{"compound": "gas-phase reaction cymene → cyclo[C(C(CH3)2)CHCHC(CH3)CHCH] + H", "system": "cymene: p-cymene", "method": "a collision-limit estimate on PBE0-D3(BJ) with Lindemann falloff", "remark": "not checked against measurements", "lg(k_upper / s⁻¹) at 300 °C, 100 Pa of N2": -14.0}
{"compound": "5-atom Zn cluster on the Ru(0001) surface", "system": "lowest-energy structure found, unreacted with the surface", "method": "PBEsol", "remark": "the same calculation in r2SCAN+rVV10 missed its lab check; a larger cell may hold a lower, longer shape", "island binding energy per atom with respect to well-separated adatoms (> 0 if bound) [eV]": 0.11, "energy cost of splitting off one atom as an isolated adatom [eV]": 0.30, "excess energy per atom relative to the bulk metal [eV]": -0.50, "Eb = (E_slab + n E_atom − E_cluster/slab)/n [eV]": 2.08, "E_frag (3 + 2 atoms, fragments adsorbed) [eV]": 0.36}
{"compound": "surface-hydroxylated hexagonal La2O3(0001) with a rearranged, OH-bearing structure, after adsorption of 6.7 × 10¹⁴ HF molecules/cm²", "system": "1.20 nm² surface cell", "method": "r2SCAN+rVV10", "remark": "a rebuilt layer, which a real surface needn't reach; from a provisional projection", "ICOHP(F-La), mean for added F bonded to 2 La [eV]": -3.20, "mean ICOBI per F–La bond, added F with 2 La neighbors": 0.38}
{"compound": "diamond cubic Si", "system": "W interstitial defect, charge state +1, total spin 1/2, approximate point group C3v", "method": "DD-PBE0 on HSE06 geometries", "remark": "sensitive to the k-mesh", "combined contribution of all silicon atoms to the net spin magnetisation [electrons]": 0.72, "combined contribution of all tungsten atoms to the net spin magnetisation [electrons]": 0.28}
{"compound": "wurtzite AlN with 4.17% B on the cation sublattice", "system": "(0001) film, +1% biaxial strain, one Al46B2N48 SQS, single-domain", "method": "PBEsol", "remark": "the same calculation in r2SCAN+rVV10 missed its lab check", "piezoelectric strain coefficient d33,f of a clamped thin film, normal to the film plane [pm/V]": 5.30}
{"compound": "As dangling bond (backed by one Al, one Ga and one In) with added Cl near the interface of Al2O3 on As-terminated In0.5Ga0.5As(001)", "system": "In0.5Ga0.5As side of interface 2 with Al2O3 (lower In0.5Ga0.5As(001) face, As-terminated), distance 0.8 Å", "method": "HISS", "remark": "one site in one model; a lower structure may be missing; the passivant doesn't stay bonded at the defect; includes a wider rearrangement of the stack; the defect moves or rebonds away from this site; the same calculation in HSE06 missed its lab check", "-1/-2 CTL relative to the In0.5Ga0.5As VBM [eV]": 0.33}
{"compound": "α-quartz SiO2", "space_group": "P3221", "system": "interstitial O next to interstitial O, charge +1, spin 1/2, about C2 symmetry, nucleus: Si with 4 O at 1.60 to 1.62 Å, 3.59 Å from the atom with the most spin, mean of 2 alike", "method": "DD-PBE0 on HSE06 geometries", "remark": "the isotropic part lacks core polarization", "²⁹Si isotropic hyperfine coupling constant [MHz]": 0.28, "A_dip(²⁹Si) (A∥ = A_iso + 2A_dip) [MHz]": -0.30}
{"compound": "fluorinated wurtzite ZnO(10-10), with 11.9 F per nm²", "system": "surface F atom (bonded to Hf of the adsorbate; level with the adsorbate-free surface's top heavy atom) beside reacted HfCl4 (split into Cl3Hf (on F, O and Zn) and Cl (on Zn)), at a coverage of 0.75/nm²", "method": "r2SCAN+rVV10", "remark": "the surface is metastable, as it has a lower form; other products may be lower", "bond length between surface F and adsorbate Hf [Å]": 1.94}
{"compound": "amorphous InGaZnO4 with a low mass density of 5.24 g cm⁻³", "system": "In atom (bonded to 5 O; 3.43 Å from the defect) at interstitial H (charge +1; as a hydroxyl; nearest metals In at 2.4 Å, In at 2.6 Å, Ga at 2.9 Å, Ga at 3.0 Å and Zn at 3.2 Å)", "method": "LAK on r2SCAN geometries", "remark": "such values missed their lab check, which had only other elements; a learned potential made the glass", "¹¹⁵In quadrupolar coupling constant C_Q [MHz]": -132}
{"compound": "W2C", "space_group": "P-31m", "system": "Ag migration by the vacancy mechanism, on W's site, paired with a vacancy of W", "method": "PBEsol on r2SCAN geometries", "remark": "not checked against measurements; activation energies built on it missed their lab check", "diffusion barrier along [001] [eV]": 3.25, "upper bound on the 3D migration barrier [eV]": 3.51, "highest saddle-point energy for solute jumps, relative to the most stable solute–vacancy pair [eV]": 2.62}
{"compound": "a single Ru adatom on Mo(110) with Ag in a quarter of its top layer", "method": "r2SCAN+rVV10", "remark": "the adatom is metastable, as it's lower once it enters or rearranges the surface; the added element's arrangement is assumed", "energy change on exchange with a top-layer atom [eV]": -0.950}
{"compound": "bare Ag(111)", "system": "ordered monolayer of the thiol C11H24S (R-SH → RS* + ½ H2, R = undecyl), 3.97 molecules per nm², 2 per cell", "method": "rev-vdW-DF2", "remark": "not checked against measurements", "φ (uncoated substrate) [eV]": 4.80}